Simulation summary

| Crystal | Symmetry | System | Functional | Remark | Result |
|---|---|---|---|---|---|
| Ta4N5 | I4/m | Rh_Ta center | RPBE on r²SCAN geometries | not checked against measurements | dissolution energy of Rh with elemental bulk Rh and Ta as reference states 4.36 eV |
| titanium disilicide | Cmcm | one Ar atom captured by the Ti monovacancy, Ar neighbors: 10 Si + 2 Ti, incl. vacancy formation energy, μ(Ar) from Ar(g), μ(Ti) from elemental Ti | r²SCAN+rVV10 on rescaled r²SCAN geometries | not checked against measurements | solution energy E_sol excluding zero-point energy 9.44 eV; ZPE-corrected solution energy (ZPE from r2SCAN) 9.49 eV |
| tungsten mononitride | Pm-3m | Nb_W center, chemical-potential range limited by precipitation of the pure elements or by vacancies forming spontaneously, without other compounds as competing phases | RPBE on r²SCAN geometries | not checked against measurements | solution energy of Nb under W-rich conditions, relative to bulk Nb -0.83 eV; solution energy of Nb under N-rich conditions, relative to bulk Nb -1.31 eV |
| extra Ir atom in amorphous SiOₓ with x = 1.75 | - | q = +1, E_F = E_g/2 above the VBM, average of the lowest-energy sites of all cells | DD-PBE0 on r²SCAN geometries | not checked against measurements; the glass is a bond-switching model | dissolution energy with respect to a free Ir atom -2.98 eV |
| niobium disilicide | P6222 | Fe_i center | r2SCAN meta-GGA | not checked against measurements | E_sol(Fe) vs. bulk Fe 1.81 eV |
| platinum dialuminide | Fm-3m | W_Pt center, chemical-potential range limited by precipitation of the pure elements or by vacancies forming spontaneously, without other compounds as competing phases | r2SCAN meta-GGA | not checked against measurements | solution energy of W under Pt-rich conditions, relative to bulk W 5.30 eV; solution energy of W under Al-rich conditions, relative to bulk W 2.40 eV |
| columbium | Im-3m | B–vacancy complex, CN(B–Nb) = 11, incl. E_f(vacancy), ref. rhombohedral α-B | PBEsol on rescaled r²SCAN geometries | not checked against measurements | solution energy E_sol excluding zero-point energy 1.40 eV |
| pentatitanium trisilicide | P63/mcm | Ar_i center, ground-state configuration, Ar in 6-fold Ti coordination, gaseous Ar as reservoir | RPBE on rescaled r²SCAN geometries | not checked against measurements | solution energy E_sol excluding zero-point energy 5.38 eV; ZPE-corrected solution energy (ZPE from r2SCAN) 5.42 eV |
| tungsten silicide | I4/mmm | one C atom captured by the Si monovacancy, vacancy creation plus C insertion beside 1 Si and 4 W, CH4 dissociating to supply C and give off H2, removed Si at the pure element's chemical potential | r2SCAN meta-GGA | not checked against measurements; vacancy energies converge slowly with the cell's size in this crystal | solution energy E_sol excluding zero-point energy 5.10 eV; zero-point-corrected energy of solution ΔE_sol 4.50 eV |
| interstitially incorporated Co in amorphous GeO2 | - | q = +1, E_F = E_g/2 above the VBM, average of the lowest-energy sites of all cells | r²SCAN+rVV10 on r²SCAN geometries | not checked against measurements; a learned potential made the glass | E_sol vs. bulk Co 0.57 eV; dissolution energy with respect to a free Co atom -4.32 eV |
| dititanium nitride | P42/mnm | Ar_i center, ground-state configuration, 6 Ti and 6 N around Ar, gaseous Ar as reservoir | r2SCAN meta-GGA | not checked against measurements | solution energy E_sol excluding zero-point energy 8.07 eV; zero-point-corrected energy of solution ΔE_sol 8.11 eV |
| iridium(IV) oxide | P42/mnm | Y_Ir center, chemical-potential range limited by precipitation of the pure elements or by vacancies forming spontaneously, without other compounds as competing phases | optB86b-vdW on r²SCAN geometries | not checked against measurements | solution energy of Y under Ir-rich conditions, relative to bulk Y -5.76 eV; solution energy of Y under O-rich conditions, relative to bulk Y -8.60 eV |
| moly disilicide | I4/mmm | substitutional vanadium on the Mo site, chemical-potential range limited by precipitation of the pure elements or by vacancies forming spontaneously, without other compounds as competing phases | r2SCAN meta-GGA | not checked against measurements; may not be converged with the cell's size | solution energy of V under Mo-rich conditions, relative to bulk V 0.13 eV; solution energy of V under Si-rich conditions, relative to bulk V -1.28 eV |
| MoP | P-6m2 | K on Mo's site, rich limits set by the pure elements or spontaneous vacancies, ignoring other compounds | optB86b-vdW on r²SCAN geometries | not checked against measurements | solution energy of K under Mo-rich conditions, relative to bulk K 5.00 eV; solution energy of K under P-rich conditions, relative to bulk K 3.62 eV |
| interstitially incorporated Ta in amorphous Si3N4 | - | net charge 0, mean of per-cell minimum-energy sites | PBEsol on r²SCAN geometries | not checked against measurements; a learned potential made the glass; the guest binds to a flaw of the glass in some cells; charge or spin leaves the guest in some cells; this method may prefer other sites | E_sol vs. bulk Ta 1.47 eV; dissolution energy with respect to a free Ta atom -7.46 eV |
| zirconium boride | P6/mmm | Mn_B center | PBEsol on r²SCAN geometries | not checked against measurements; may not be converged with the cell's size | dissolution energy of Mn with elemental bulk Mn and B as reference states 4.94 eV |
| Ta4N3 | I4/mmm | Mn_N center, vacancy-ordered rock-salt structure, lowest-energy inequivalent site | RPBE on r²SCAN geometries | not checked against measurements | E_sol(Mn) vs. bulk Mn and N2 5.63 eV |
| Ta2C | P-3m1 | Cl trapped at a vacancy of C, Cl next to 6 Ta, including the vacancy's formation, Cl taken from Cl2 gas, removed C referred to the pure element | RPBE on rescaled r²SCAN geometries | not checked against measurements | solution energy E_sol excluding zero-point energy 4.80 eV; ZPE-corrected solution energy (ZPE from r2SCAN) 4.85 eV |
| tantalum diboride | P6/mmm | O_i center, most favorable site, O 2-fold coordinated to B, μ_O referenced to H2O consumed and H2 formed | r²SCAN+rVV10 on rescaled r²SCAN geometries | not checked against measurements; the real crystal is probably full of vacancies, unlike this ideal one | solution energy E_sol excluding zero-point energy 3.91 eV; ZPE-corrected solution energy (ZPE from r2SCAN) 3.73 eV |
| niobium trialuminide | I4/mmm | Ga_Al center, most favorable crystallographically distinct site | r2SCAN meta-GGA | not checked against measurements | dissolution energy of Ga with elemental bulk Ga and Al as reference states 0.09 eV |
| dipalladium silicide | P-62m | Pt_Si center, most favorable crystallographically distinct site | RPBE on r²SCAN geometries | not checked against measurements | dissolution energy of Pt with elemental bulk Pt and Si as reference states 1.67 eV |
| interstitially incorporated Mg in amorphous La2Si2O7 | - | net charge 0, mean of per-cell minimum-energy sites | DD-PBE0 on r²SCAN geometries | not checked against measurements; a learned potential made the glass; the glass settled further in some cells | dissolution energy with respect to a free Mg atom -1.85 eV |
| titanium carbosilicide | P63/mmc | one O atom captured by the Si monovacancy, O coordinated by 3 Ti, vacancy formation energy included, O referenced to O2 gas and removed Si to elemental Si | RPBE on rescaled r²SCAN geometries | not checked against measurements | solution energy E_sol excluding zero-point energy -1.42 eV; ZPE-corrected solution energy (ZPE from r2SCAN) -1.39 eV |
| tantalum(IV) carbide | Fm-3m | Ga_i center | optB86b-vdW on r²SCAN geometries | not checked against measurements; it pushes an atom of C off its site | E_sol(Ga) vs. bulk Ga 8.74 eV |
| interstitially incorporated La in amorphous MgAl2O4 | - | q = +1, E_F = E_g/2 above the VBM, average of the lowest-energy sites of all cells | DD-PBE0 on r²SCAN geometries | not checked against measurements; a learned potential made the glass; charge or spin leaves the guest in some cells | dissolution energy with respect to a free La atom -4.96 eV |
| trinickel silicide | Pm-3m | Cd_Si center | optB86b-vdW on r²SCAN geometries | not checked against measurements | dissolution energy of Cd with elemental bulk Cd and Si as reference states 2.60 eV |
| vitreous MgAl2O4 | - | one He atom, lowest-energy solute site in one amorphous cell, centred 2.4 Å from the nearest atom of the solute-free host, minimum solute–host separation r(He–O) = 2.46 Å | rev-vdW-DF2 on r²SCAN+rVV10 geometries | not checked against measurements; a learned potential made the glass | ΔE_sol (free gas → dissolved state, negative if exothermic) 0.32 eV |
| an extra W atom in amorphous TiO2 | - | charge +4, Fermi level at mid-gap, mean over cells' lowest sites | PBEsol on r²SCAN geometries | not checked against measurements; a learned potential made the glass; charge or spin leaves the guest in some cells | E_sol vs. bulk W -3.69 eV; dissolution energy with respect to a free W atom -12.83 eV |
| vitreous GeO2 | - | one H2O molecule, lowest-energy solute site in one amorphous cell, centred 2.51 Å from the nearest atom of the solute-free host, minimum solute–host separation r(H–O) = 1.62 Å | r²SCAN+rVV10 | not checked against measurements; a learned potential made the glass | ΔE_sol (free gas → dissolved state, negative if exothermic) -1.01 eV; zero-point correction to the dissolution energy 0.12 eV |
| ZrSi2 | Cmcm | Bi on Zr's site, rich limits set by the pure elements or spontaneous vacancies, ignoring other compounds | optB86b-vdW on r²SCAN geometries | not checked against measurements | solution energy of Bi under Zr-rich conditions, relative to bulk Bi 5.54 eV; solution energy of Bi under Si-rich conditions, relative to bulk Bi 3.53 eV |
| interstitially incorporated Ni in amorphous GeO2 | - | q = +2, E_F = E_g/2 above the VBM, average of the lowest-energy sites of all cells | DD-PBE0 on r²SCAN geometries | not checked against measurements; a learned potential made the glass | dissolution energy with respect to a free Ni atom -4.85 eV |
| Ru2Al3 | I4/mmm | Mn_Al center, most favorable crystallographically distinct site | optB86b-vdW on r²SCAN geometries | not checked against measurements | dissolution energy of Mn with elemental bulk Mn and Al as reference states 1.22 eV |